{"formula": "orthorhombic CoPt2Ni5", "sg": "Cmmm", "case": "with the lattice vectors of CoFe2Ni5", "xc": "PBEsol", "mean distance to the nearest neighbour [Å]": 2.443, "mean distance from the Pt site to its 12 nearest neighbours [Å]": 2.464}
{"formula": "tetragonal BeCdSnGeP4", "sg": "I-4", "case": "with the lattice vectors of BeCdSnSiP4", "xc": "HSE06", "mean distance to the nearest neighbour [Å]": 2.292, "mean distance from the Ge site to its 4 nearest neighbours [Å]": 2.344}
{"formula": "orthorhombic Ba2SrY3Ag3Al3", "sg": "Imm2", "case": "with the lattice vectors of Ba2SrY3Ag3In3", "xc": "r2SCAN", "mean distance to the nearest neighbour [Å]": 3.276, "mean distance from the Al site to its 14 nearest neighbours [Å]": 3.605}
{"formula": "tetragonal Sc4SbTe4", "sg": "I4/m", "case": "with the lattice vectors of Sc4AsTe4", "xc": "r2SCAN", "mean distance to the nearest neighbour [Å]": 2.846, "mean distance from the Sb site to its 4 nearest neighbours [Å]": 2.798}
{"formula": "SrPdNiGa5", "sg": "Imm2", "case": "+6.75% shear strain between [100] and [001]", "xc": "PBEsol", "mean distance to the nearest neighbour [Å]": 2.487, "shortest distance from Ni to its first shell of neighbours [Å]": 2.270, "longest distance from Ni to its first shell of neighbours [Å]": 2.565}
{"formula": "orthorhombic Nb3W3Mo2", "sg": "Cmm2", "case": "uniaxial [100] strain of +3%, laterally clamped", "xc": "r2SCAN", "mean distance to the nearest neighbour [Å]": 2.775, "shortest distance from Nb to its first shell of neighbours [Å]": 2.803, "longest distance from Nb to its first shell of neighbours [Å]": 3.345}
{"formula": "monoclinic CaSeF6", "sg": "C2/m", "xc": "r2SCAN", "remark": "doubtful: two programs disagree under PBEsol", "mean distance to the nearest neighbour [Å]": 1.978, "mean distance from the Se site to its 6 nearest neighbours [Å]": 1.938}
{"formula": "orthorhombic Mo2WPt6Cu3", "sg": "Cmmm", "case": "biaxially strained by +2% in the (001) plane, cell otherwise fixed", "xc": "r2SCAN", "mean distance to the nearest neighbour [Å]": 2.720, "shortest distance from W to its first shell of neighbours [Å]": 2.753, "longest distance from W to its first shell of neighbours [Å]": 2.829}
{"formula": "orthorhombic Ti2BAs", "sg": "Cmcm", "case": "with the lattice vectors of Zr2BAs", "xc": "r2SCAN", "mean distance to the nearest neighbour [Å]": 2.401, "mean distance from the Ti site to its first shell of neighbours [Å]": 2.630}
{"formula": "tetragonal MoRu8", "sg": "I4/mmm", "xc": "r2SCAN", "mean distance to the nearest neighbour [Å]": 2.675, "lattice constant a [Å]": 8.092, "lattice constant c [Å]": 3.805, "mean distance from the Ru site to its 12 nearest neighbours [Å]": 2.693}
{"formula": "trigonal BaMn2F6", "sg": "P-31m", "case": "spin spiral, turn angle 120°", "xc": "PBEsol", "mean distance to the nearest neighbour [Å]": 2.164}
{"formula": "tetragonal NaTaF6 (sodium hexafluorotantalate)", "sg": "P42/mcm", "case": "[001], [110] shear strain component = +4.5%", "xc": "HSE06", "mean distance to the nearest neighbour [Å]": 1.961, "shortest distance from Na to its first shell of neighbours [Å]": 2.357, "longest distance from Na to its first shell of neighbours [Å]": 2.375}
{"formula": "triclinic KGaBr6", "sg": "P1", "case": "with the lattice vectors of RbGaBr6", "xc": "r2SCAN", "mean distance to the nearest neighbour [Å]": 2.505, "mean distance from the K site to its 10 nearest neighbours [Å]": 3.684}
{"formula": "Co4Ni3Ga", "sg": "I4/mmm", "case": "+1% biaxial strain in the (001) plane, other dimensions held", "xc": "PBEsol", "mean distance to the nearest neighbour [Å]": 2.451, "shortest distance from Co to its first shell of neighbours [Å]": 2.446, "longest distance from Co to its first shell of neighbours [Å]": 2.540}
{"formula": "orthorhombic NTe", "sg": "Cmcm", "case": "initially P21/c", "xc": "r2SCAN+rVV10", "remark": "doubtful: two programs disagree under rev-vdW-DF2", "mean distance to the nearest neighbour [Å]": 1.983, "lattice constant c [Å]": 4.216, "shortest distance from Te to another atom [Å]": 1.983}
{"formula": "monoclinic Ti3Co2NiSi3", "sg": "Cm", "case": "biaxially strained by +1.5% in the (001) plane, cell otherwise fixed", "xc": "r2SCAN", "mean distance to the nearest neighbour [Å]": 2.386, "shortest distance from Co to its first shell of neighbours [Å]": 2.339, "longest distance from Co to its first shell of neighbours [Å]": 2.601}
{"formula": "cubic CrCl3 (chromium(III) chloride)", "sg": "Pm-3m", "case": "with the lattice vectors of MoCl3", "xc": "r2SCAN", "mean distance to the nearest neighbour [Å]": 2.387, "mean distance from the Cr site to its 6 nearest neighbours [Å]": 2.387}
{"formula": "Bi2Te3-type In2Te3", "sg": "R-3m", "case": "+6.75% shear strain between [1-100] and [11-20]", "xc": "r2SCAN+D3(BJ)", "mean distance to the nearest neighbour [Å]": 2.890, "shortest distance from Te to its first shell of neighbours [Å]": 2.848, "longest distance from Te to its first shell of neighbours [Å]": 3.247}
{"formula": "B20 manganese monosilicide", "sg": "P213", "case": "biaxially strained by +1% in the (110) plane, cell otherwise fixed", "xc": "PBEsol", "mean distance to the nearest neighbour [Å]": 2.280, "shortest distance from Si to its first shell of neighbours [Å]": 2.274, "longest distance from Si to its first shell of neighbours [Å]": 2.799}
{"formula": "tetragonal V5Nb3", "sg": "P4/mmm", "case": "with the lattice vectors of V5Mo3", "xc": "r2SCAN", "mean distance to the nearest neighbour [Å]": 2.596, "mean distance from the Nb site to its 8 nearest neighbours [Å]": 2.670}
{"formula": "corundum-type Mg4Ta2O9", "case": "biaxially strained by +2% in the (11-20) plane, cell otherwise fixed", "xc": "PBEsol", "mean distance to the nearest neighbour [Å]": 1.982, "shortest distance from O to its first shell of neighbours [Å]": 1.911, "longest distance from O to its first shell of neighbours [Å]": 2.240}
{"formula": "trigonal KTlBiH", "sg": "P3m1", "case": "with the lattice vectors of KInBiH", "xc": "r2SCAN", "mean distance to the nearest neighbour [Å]": 2.368, "mean distance from the Tl site to its first shell of neighbours [Å]": 1.881}
{"formula": "orthorhombic Hf3Co2Zr2Si5", "sg": "Pmm2", "case": "with the lattice vectors of Hf3Co2Pt2Si5", "xc": "r2SCAN", "mean distance to the nearest neighbour [Å]": 2.388, "mean distance from the Zr site to its 8 nearest neighbours [Å]": 2.669}
{"formula": "ScAgV2O7", "sg": "C2", "case": "-2.4% uniaxial strain along [100], other dimensions held", "xc": "HSE06", "mean distance to the nearest neighbour [Å]": 1.781, "shortest distance from Ag to its first shell of neighbours [Å]": 2.324, "longest distance from Ag to its first shell of neighbours [Å]": 2.374}